DFT results

hexagonal LaCu₂(101̄1)/hexagonal molybdenum diselenide (0001) interface by r²SCAN+rVV10 with HSE06 band edges (remark: this method failed a lab check: a barrier's change between two metals on one substrate) => n-type barrier height 0.39 eV, p-type barrier height 1.01 eV
nickel monosilicide–silicon(111) interface, with Sb segregation by r²SCAN with HSE06 band edges (remark: this method failed its lab check) => n-type barrier height 0.54 eV, p-type barrier height 0.58 eV
Ti₃Pd₅–gallium arsenide (110) interface by r²SCAN with HSE06 band edges (remark: this method failed its lab check) => n-type barrier height 0.45 eV, p-type barrier height 0.77 eV
Pmmn Cu3Ge(001) on C2/c MgGeO3(110) by r²SCAN+rVV10 with HSE06 band edges (remark: this method failed a lab check: a barrier's change between two metals on one substrate) => n-type barrier height 0.37 eV, p-type barrier height 4.22 eV
P42/mnm IrO2(101) on P63mc CdSe(10-10) by r²SCAN+rVV10 with HSE06 band edges (remark: this method failed a lab check: a barrier's change between two metals on one substrate) => n-type barrier height 0.65 eV, p-type barrier height 0.80 eV
NiBi₂–AlGaN₂(0001) interface by r²SCAN with HSE06 band edges (remark: this method failed its lab check) => n-type barrier height 1.65 eV, p-type barrier height 2.54 eV
bismuth–germanium(111) interface by r²SCAN with HSE06 band edges => n-type barrier height 0.63 eV, p-type barrier height 0.03 eV
Cr₃Ge–c-BN(110) interface by r²SCAN with HSE06 band edges (remark: this method failed its lab check) => n-type barrier height 2.90 eV, p-type barrier height 2.88 eV
rhodium germanide–gallium phosphide (100) interface by r²SCAN with HSE06 band edges (remark: this method failed a lab check: a barrier's change between two contacts on one III–V crystal; this method failed a lab check: a barrier's change between two nitrides or other such compounds on Si or Ge) => n-type barrier height 1.35 eV, p-type barrier height 0.88 eV
Sr-terminated orthorhombic perovskite-type strontium hafnate (101) covered by nickel(111) by r²SCAN+rVV10 with HSE06 band edges => n-type barrier height 2.73 eV
pentatitanium trisilicide–InGaP₂(001) interface by r²SCAN with HSE06 band edges (remark: this method failed a lab check: a barrier's change between two contacts on one III–V crystal; this method failed a lab check: a barrier's change between two nitrides or other such compounds on Si or Ge) => n-type barrier height 0.84 eV, p-type barrier height 0.89 eV
orthorhombic perovskite-type yttrium orthoaluminate (001) covered by titanium nitride (001) by r²SCAN+rVV10 with HSE06 band edges => n-type barrier height 2.77 eV
cubic YMg(110)/orthorhombic BaPdS₂(110) interface by r²SCAN+rVV10 with HSE06 band edges (remark: this method failed a lab check: a barrier's change between two metals on one substrate) => n-type barrier height -0.13 eV, p-type barrier height 1.33 eV
hexagonal Pt₂Si₃(0001)/cubic gallium antimonide (110) interface by r²SCAN+rVV10 with HSE06 band edges (remark: this method failed a lab check: a barrier's change between two metals on one substrate) => n-type barrier height 0.57 eV, p-type barrier height 0.05 eV
tetragonal niobium phosphide (001)/orthorhombic AlInN₂(010) [wurtzite (10-10)] interface by r²SCAN+rVV10 with HSE06 band edges (remark: this method failed a lab check: a barrier's change between two metals on one substrate) => n-type barrier height 0.52 eV, p-type barrier height 2.00 eV
P6222 NbSi2(10-11) on Pna21 BeSiN2(010) by r²SCAN+rVV10 with HSE06 band edges (remark: this method failed a lab check: a barrier's change between two metals on one substrate) => n-type barrier height 3.30 eV, p-type barrier height 3.20 eV